Simulation summary

HSE06 run on BaPbHf2O6 in Amm2, In replacing Hf, 1 in 6 (remark: doubtful: it includes the strain energy of another functional's geometry) finished: energy of substitution = 8.91 eV
HSE06 run on Ti3TaAl8 in Amm2, Ag substituting for Ti (site 1 of 3), 1 in 9 (remark: doubtful: it includes the strain energy of another functional's geometry) finished: energy of substitution = 1.91 eV
HSE06 run on Sc5Ge3 in P6_3/mcm, Au replacing Sc (8-fold site), 1 in 20 finished: energy of substitution = 1.54 eV
WC run on Mg2SiO4 in Cmc2_1, Ru replacing Si, 1 in 6 (remark: doubtful: it includes the strain energy of another functional's geometry) finished: energy of substitution = 5.42 eV
LDA run on ordered Ga0.5Al0.5P in P3m1, B replacing Al (site 3 of 4), 1 in 16 (remark: doubtful: it includes the strain energy of another functional's geometry) finished: energy of substitution = 1.83 eV
SevenNet-l3i5 (machine-learned potential) run on Pd6Sn2P in P31m, As replacing Sn, 1 in 12 finished: energy of substitution = 0.47 eV
r²SCAN run on brownmillerite Ca2Al2O5, Y replacing Ca, 1 in 8 finished: energy of substitution = 0.77 eV
rVV10 run on Sn3PtS3Se5 in P3m1, In substituting for Sn (site 2 of 3), 1 in 9 finished: energy of substitution = -0.08 eV
PBEsol run on EuIrAl4Si2 in P4/mmm, Zr substituting for Eu, 1 in 4 finished: energy of substitution = 1.81 eV
HSE06 run on ordered Sn0.5Ge0.125Si0.375 in Amm2, P replacing Ge, 1 in 4 (remark: doubtful: it includes the strain energy of another functional's geometry) finished: energy of substitution = 0.42 eV
r²SCAN run on Y2RuAgC in P4/mmm, La replacing Y, 1 in 12 finished: energy of substitution = 0.52 eV
PBEsol run on stannite Cu2HgSnSe4 in I-42m, Ta substituting for Sn, 1 in 4 finished: energy of substitution = 0.21 eV